DFT results

Task: estimate the LAK on r2SCAN geometries result for an O atom (neighbours Ga at 1.81 Å (which has 4 O), Ga at 1.88 Å (5 O), In at 2.16 Å (5 O); 2.51 Å from the defect) at an O vacancy holding one H (charge -1; as H on metal; the missing O was bonded to 1 In and 2 Ga; nearest metals Ga at 1.3 Å, Ga at 2.0 Å, In at 2.2 Å, Ga at 3.5 Å and Ga at 3.6 Å) in amorphous In-Ga oxide (In:Ga = 1:5) (remark: such values missed their lab check; a learned potential made the glass; metals trap two of the electrons, and in HSE06 such forms are almost never as stable as charge +1).
Answer: nuclear quadrupole coupling constant C_Q of ¹⁷O 5.20 MHz and EFG tensor asymmetry 0.52

Q: What does HSE06 on r2SCAN geometries give for an O atom (bonded to 2 Ga at 1.83 to 1.89 Å) in amorphous mixed oxide of indium, gallium and zinc in the atomic proportions 2:3:1 (defect-free, melt-quenched sample 7) (remark: such values missed their lab check; a learned potential made the glass)?
A: The nuclear quadrupole coupling constant C_Q of ¹⁷O is -4.75 MHz.

Q: What does HSE06 on r2SCAN geometries give for an O atom (bonded to 2 In and 2 Zn at 1.91 to 2.22 Å) in amorphous indium zinc oxide with an atomic In:Zn ratio of 5:1 (defect-free, melt-quenched sample 6) (remark: such values missed their lab check; a learned potential made the glass)?
A: The nuclear quadrupole coupling constant C_Q of ¹⁷O is -2.34 MHz.

Task: estimate the LAK on r2SCAN geometries result for an O atom (bonded to 3 Ga; 3.62 Å from the defect) at an O vacancy with one H 2.4 Å away (charge -1; as H on metal; the missing O was bonded to 4 Ga; the metals nearest to the vacant site are Ga at 1.2 Å, Ga at 1.5 Å, Ga at 3.2 Å, Ga at 3.4 Å and Ga at 3.4 Å) in Ga2O3 in the amorphous state (remark: such values missed their lab check; a learned potential made the glass; metals trap two of the electrons).
Answer: nuclear quadrupole coupling constant C_Q of ¹⁷O 4.03 MHz

Q: What does HSE06 on r2SCAN geometries give for an O atom (bonded to 3 Ga; 3.43 Å from the defect) at an O vacancy (charge +2; the missing O was bonded to 3 Ga; nearest metals Ga at 2.3 Å, Ga at 2.3 Å, Ga at 2.9 Å, Ga at 3.0 Å and Zn at 3.3 Å) in amorphous gallium zinc oxide with an atomic Ga:Zn ratio of 5:1 (remark: such values missed their lab check; a learned potential made the glass; includes a lasting rearrangement of the glass)?
A: The nuclear quadrupole coupling constant C_Q of ¹⁷O is 6.83 MHz.

Q: What does r2SCAN meta-GGA give for an O atom (neighbours Zn at 2.04 Å (which has 4 O), In at 2.17 Å (5 O), In at 2.18 Å (5 O), In at 2.50 Å (5 O); 2.21 Å from the defect) at an O vacancy (charge +2; the missing O was bonded to 3 In and 1 Zn; nearest metals Zn at 2.1 Å, In at 2.4 Å, In at 2.5 Å, In at 3.0 Å and Zn at 3.7 Å) in amorphous In-Zn oxide (In:Zn = 2:1) (remark: such values missed their lab check; a learned potential made the glass; includes a lasting rearrangement of the glass)?
A: The nuclear quadrupole coupling constant C_Q of ¹⁷O is 1.72 MHz and the EFG tensor asymmetry is 0.40.

Q: What does HSE06 on r2SCAN geometries give for an O atom (bonded to 3 In and 1 Zn at 1.94 to 2.38 Å) in amorphous In-Ga-Zn oxide (In:Ga:Zn = 10:1:1) (defect-free, quenched sample 5) (remark: such values missed their lab check; a learned potential made the glass)?
A: The nuclear quadrupole coupling constant C_Q of ¹⁷O is -1.91 MHz.

Q: What does LAK on r2SCAN geometries give for an O atom (bonded to 2 In and 1 Zn; 2.90 Å from the defect) at an O vacancy (charge 0; the missing O was bonded to 3 In and 1 Zn; nearest metals Zn at 1.7 Å, In at 2.0 Å, In at 2.2 Å, In at 2.8 Å and Zn at 3.0 Å) in amorphous mixed oxide of indium, gallium and zinc in the atomic proportions 5:1:3 (remark: such values missed their lab check; a learned potential made the glass; it may ionize in a larger cell)?
A: The nuclear quadrupole coupling constant C_Q of ¹⁷O is 4.45 MHz.

Task: estimate the HSE06 on r2SCAN geometries result for an O atom (bonded to 3 Ga; 3.46 Å from the defect) at an O vacancy (charge +2; the missing O was bonded to 2 Ga and 1 Zn; nearest metals Ga at 1.6 Å, Ga at 2.4 Å, Zn at 2.7 Å, Ga at 3.0 Å and Ga at 3.5 Å) in amorphous mixed oxide of indium, gallium and zinc in the atomic proportions 1:4:1 (remark: such values missed their lab check; a learned potential made the glass; includes a lasting rearrangement of the glass).
Answer: nuclear quadrupole coupling constant C_Q of ¹⁷O 6.28 MHz

Q: What does HSE06 on r2SCAN geometries give for an O atom (bonded to 3 In and 1 Ga; 3.56 Å from the defect) at interstitial H (charge +1; as a hydroxyl; nearest metals In at 2.6 Å, Ga at 2.6 Å, Ga at 2.7 Å, In at 2.9 Å and In at 2.9 Å) in amorphous indium gallium oxide with an atomic In:Ga ratio of 3:1 (remark: such values missed their lab check; a learned potential made the glass)?
A: The nuclear quadrupole coupling constant C_Q of ¹⁷O is 1.16 MHz.

Q: What does r2SCAN meta-GGA give for an O atom (bonded to 3 In and 2 Zn at 1.95 to 2.48 Å) in amorphous indium zinc oxide with an atomic In:Zn ratio of 1:2 (defect-free, melt-quenched sample 7) (remark: such values missed their lab check; a learned potential made the glass)?
A: The nuclear quadrupole coupling constant C_Q of ¹⁷O is 2.19 MHz and the EFG tensor asymmetry is 0.61.

Task: estimate the r2SCAN meta-GGA result for an O atom (bonded to 2 Ga and 1 Zn at 1.82 to 2.00 Å) in amorphous mixed oxide of indium, gallium and zinc in the atomic proportions 1:2:1 (defect-free, melt-quenched sample 6) (remark: such values missed their lab check; a learned potential made the glass).
Answer: nuclear quadrupole coupling constant C_Q of ¹⁷O 4.93 MHz and EFG tensor asymmetry 0.80

Task: estimate the HSE06 on r2SCAN geometries result for an O atom (of a hydroxyl; neighbours Zn at 2.02 Å (which has 4 O), Zn at 2.04 Å (5 O), In at 2.42 Å (5 O); H at 0.981 Å; 0.98 Å from the defect) at interstitial H (charge -1; as a hydroxyl; nearest metals Zn at 2.3 Å, Zn at 2.6 Å, In at 2.7 Å, In at 2.9 Å and In at 2.9 Å) in amorphous mixed oxide of indium, gallium and zinc in the atomic proportions 5:1:6 (remark: such values missed their lab check; a learned potential made the glass; it may ionize in a larger cell; metals trap two of the electrons, and in HSE06 such forms are almost never as stable as charge +1; includes a lasting rearrangement of the glass).
Answer: nuclear quadrupole coupling constant C_Q of ¹⁷O -5.60 MHz and EFG tensor asymmetry 0.38

Q: What does r2SCAN meta-GGA give for an O atom (bonded to 3 In at 2.06 to 2.08 Å) in amorphous mixed oxide of indium, gallium and zinc in the atomic proportions 3:1:1 (defect-free, melt-quenched sample 5) (remark: such values missed their lab check; a learned potential made the glass)?
A: The nuclear quadrupole coupling constant C_Q of ¹⁷O is 3.14 MHz and the EFG tensor asymmetry is 0.57.

Q: What does HSE06 on r2SCAN geometries give for an O atom (bonded to 1 In and 3 Zn; 2.86 Å from the defect) at an O vacancy holding one H (charge -1; as H on metal; the missing O was bonded to 1 In, 1 Ga and 1 Zn; nearest metals Ga at 1.8 Å, Zn at 1.9 Å, Zn at 2.5 Å, In at 2.7 Å and Ga at 3.6 Å) in amorphous In-Ga-Zn oxide (In:Ga:Zn = 2:1:2) (remark: such values missed their lab check; a learned potential made the glass; it may ionize in a larger cell; metals trap two of the electrons, and in HSE06 such forms are almost never as stable as charge +1)?
A: The nuclear quadrupole coupling constant C_Q of ¹⁷O is -1.68 MHz.

Task: estimate the r2SCAN meta-GGA result for an O atom (bonded to 3 In and 2 Zn; to 3 In and 1 Zn without the defect; 3.14 Å from the defect) at an O vacancy holding one H (charge +1; as H on metal; the missing O was bonded to 1 In and 3 Zn; nearest metals In at 2.0 Å, Zn at 2.1 Å, Zn at 2.3 Å, Zn at 3.1 Å and Zn at 3.2 Å) in amorphous indium zinc oxide with an atomic In:Zn ratio of 1:5 (remark: such values missed their lab check; a learned potential made the glass).
Answer: nuclear quadrupole coupling constant C_Q of ¹⁷O -1.73 MHz and EFG tensor asymmetry 0.49

Task: estimate the LAK on r2SCAN geometries result for an O atom (bonded to 3 In and 1 Ga; to 2 In and 1 Ga without the defect; 3.77 Å from the defect) at an O vacancy holding one H (charge +1; as H on metal; the missing O was bonded to 3 In and 1 Ga; nearest metals In at 2.0 Å, In at 2.1 Å, Ga at 2.4 Å, In at 2.6 Å and In at 3.8 Å) in amorphous indium gallium oxide with an atomic In:Ga ratio of 1:1 (remark: such values missed their lab check; a learned potential made the glass).
Answer: nuclear quadrupole coupling constant C_Q of ¹⁷O -2.79 MHz

Task: estimate the r2SCAN meta-GGA result for an O atom (bonded to 3 Ga at 1.89 to 1.90 Å) in amorphous In-Ga oxide (In:Ga = 1:2) (defect-free, quenched sample 6) (remark: such values missed their lab check; a learned potential made the glass).
Answer: nuclear quadrupole coupling constant C_Q of ¹⁷O 5.94 MHz and EFG tensor asymmetry 0.20

Task: estimate the LAK on r2SCAN geometries result for an O atom (neighbours Zn at 1.92 Å (which has 3 O), Zn at 2.01 Å (4 O), Zn at 2.05 Å (4 O), Zn at 2.07 Å (6 O); 2.24 Å from the defect) at an O vacancy with one H 3.2 Å away (charge -1; as H on metal; the missing O was bonded to 4 Zn; the metals nearest to the vacant site are Zn at 1.5 Å, Zn at 1.6 Å, Zn at 2.0 Å, Zn at 2.7 Å and Zn at 3.2 Å) in amorphous indium zinc oxide with an atomic In:Zn ratio of 1:3 (remark: such values missed their lab check; a learned potential made the glass; it may ionize in a larger cell; metals trap two of the electrons, and in HSE06 such forms are almost never as stable as charge +1).
Answer: nuclear quadrupole coupling constant C_Q of ¹⁷O -2.71 MHz and EFG tensor asymmetry 0.75

Q: What does LAK on r2SCAN geometries give for an O atom (bonded to 2 Ga and 1 Zn; 3.43 Å from the defect) at an O vacancy with two H 3.4 and 5.8 Å away (charge +2; as one H on metal and a hydroxyl; the missing O was bonded to 2 Ga and 1 Zn; the metals nearest to the vacant site are Ga at 1.7 Å, Ga at 2.0 Å, Zn at 2.2 Å, Ga at 3.3 Å and Zn at 3.4 Å) in amorphous Ga-Zn oxide (Ga:Zn = 2:1) (remark: such values missed their lab check; a learned potential made the glass; includes a lasting rearrangement of the glass)?
A: The nuclear quadrupole coupling constant C_Q of ¹⁷O is 5.23 MHz.

Task: estimate the LAK on r2SCAN geometries result for an O atom (bonded to 4 In; to 3 In without the defect; 3.90 Å from the defect) at an O vacancy with one H 2.2 Å away (charge -1; as H on metal; the missing O was bonded to 2 In and 2 Ga; the metals nearest to the vacant site are In at 1.5 Å, Zn at 1.7 Å, In at 2.3 Å, Ga at 2.8 Å and Ga at 3.7 Å) in amorphous mixed oxide of indium, gallium and zinc in the atomic proportions 4:2:3 (remark: such values missed their lab check; a learned potential made the glass; metals trap two of the electrons, and in HSE06 such forms are almost never as stable as charge +1; the sign means little, as η is near 1).
Answer: nuclear quadrupole coupling constant C_Q of ¹⁷O -2.49 MHz

Task: estimate the HSE06 on r2SCAN geometries result for an O atom (bonded to 1 In, 1 Ga and 1 Zn at 1.83 to 2.15 Å) (the higher in coupling of 2 such) in amorphous InGaZnO4 (cooled at 3 K/ps) (defect-free, quenched sample 6) (remark: such values missed their lab check; a learned potential made the glass).
Answer: nuclear quadrupole coupling constant C_Q of ¹⁷O 5.62 MHz

Task: estimate the HSE06 on r2SCAN geometries result for an O atom (neighbours Zn at 2.04 Å (which has 5 O), In at 2.10 Å (5 O), In at 2.18 Å (5 O), In at 2.28 Å (5 O); 2.36 Å from the defect) at an O vacancy (charge +2; the missing O was bonded to 4 In; nearest metals In at 2.3 Å, In at 2.4 Å, In at 2.5 Å, In at 2.6 Å and Ga at 3.5 Å) in amorphous In-Ga-Zn oxide (In:Ga:Zn = 3:1:2) (remark: such values missed their lab check; a learned potential made the glass).
Answer: nuclear quadrupole coupling constant C_Q of ¹⁷O 4.03 MHz and EFG tensor asymmetry 0.50

Q: What does r2SCAN meta-GGA give for an O atom (bonded to 2 In and 1 Ga; 3.06 Å from the defect) at interstitial H (charge -1; as H on metal; nearest metals In at 1.8 Å, Ga at 2.4 Å, Ga at 2.9 Å, In at 2.9 Å and Zn at 3.0 Å) in amorphous mixed oxide of indium, gallium and zinc in the atomic proportions 3:2:1 (remark: such values missed their lab check; a learned potential made the glass; usually not the lowest form at this charge)?
A: The nuclear quadrupole coupling constant C_Q of ¹⁷O is 4.73 MHz and the EFG tensor asymmetry is 0.37.